r²SCAN's bands with HSE06's correction to the gap (with spin-orbit coupling) predicts that TlInSe2 (R3m) (temperature: 600, doping: 19) has a calculated CBM − VBM energy difference with spin-orbit interaction (negative for overlap) of 0.67 eV.
G0W0@r²SCAN (with r²SCAN's spin-orbit coupling added) gives K2TlAsS3 (P213) a calculated minimum direct band gap (G0W0+SOC) of 3.70 eV.
r²SCAN with independent particles and HSE06's gap, at long wavelengths gives hexagonal ordered Cs₁.₅NaLi₀.₅Sb (P6₃/mmc, hexagonal) (gap: HSE06, wavelength: 589, thickness: 50) an independent-particle refractive index in the long-wavelength limit of 2.52 and a long-wavelength birefringence in the independent-particle approximation of 0.041.
r²SCAN predicts that trigonal WK₄Cs₂O₆ (P-3m1, trigonal) has a calculated E_g of 2.32 eV.
r²SCAN gives trigonal ScLiS₂ (P3m1, trigonal) a volume of 19.6 Å³/atom.
r²SCAN+rVV10 with independent particles and r²SCAN+rVV10's gap, at long wavelengths gives trigonal bismuth sulfochloride (P3m1, trigonal) a long-wavelength birefringence in the independent-particle approximation of 0.286 and an independent-particle refractive index in the long-wavelength limit of 2.72.
r²SCAN+rVV10 gives cubic AlNa₂KF₆ (Fm-3m, cubic) a lowest zone-center optical phonon frequency of -141 1/cm and a maximum zone-center phonon frequency with LO-TO splitting of 702 1/cm.
HSE06 gives tetragonal SnMgCa (P4/nmm, tetragonal) a calculated min. direct gap of 0.27 eV.
In the lab, GeTe (R3m) shows an electronic permittivity of 36 (295 K). r²SCAN predicts that α-germanium telluride has an ε_inf of 37.41.
G0W0 with spin-orbit coupling gives ε-zinc hydroxide a calculated E_g of 6.16 eV.
r²SCAN gives orthorhombic germanium diarsenide (Pnma, orthorhombic) a formation energy per atom of -0.02 eV atom⁻¹.
Boltzmann equation in PET-OMAD, on a structure that the potential relaxed and DFT didn't predicts that orthorhombic PdK₂As₂ (Cmcm, orthorhombic) (temperature: 300) has a coherence (tunnelling) conductivity normalised to total κ_L at 300 K (BTE, MLIP force constants) of 20 %, a fractional four-phonon scattering rate Γ_4/Γ_tot of heat-carrying phonons at 300 K from the Boltzmann transport equation (BTE) using an ML interatomic potential of 17 % and a mean free path above which phonons carry half of the heat at 300 K (Boltzmann transport, machine-learned potential) of 9.5 nm.
r²SCAN+rVV10 predicts that rhombohedral Ga₂MgTe₂S₂ (R-3m, rhombohedral) has a net spin moment of 0.00 μ_B/atom.
r²SCAN gives orthorhombic Nb₃B₄ (Immm, orthorhombic) an electron-phonon resistivity at 300 K along the direction of highest conductivity of 8.09 micro-ohm cm, a ρ_max/ρ_min over crystal directions of 1.42, a ρ_ph(77 K) from Ziman's formula with r2SCAN of 0.66 micro-ohm cm, a temperature coefficient of the phonon-limited resistivity at 300 K in r2SCAN of 0.461 % per K, a Drude mean free time of electrons at 300 K from the r2SCAN functional of 14.6 fs and a ħω_p (r²SCAN) of 5.83 eV.
HSE06 predicts that half-Heusler TiPtSn (F-43m) has a calculated min. direct gap of 2.18 eV.
r²SCAN predicts that YMgIr4 (F-43m) has a density of 14.26 g/cm^3, an energy relative to the most stable decomposition products of 16 meV/atom, a cohesive energy E_c of 6.31 eV atom⁻¹ and a density of states at the Fermi energy of 0.88 per eV per atom.